Simulation summary

K2RuO2F (P-3m1) | RPA@r2SCAN | formation energy -1.71 eV/atom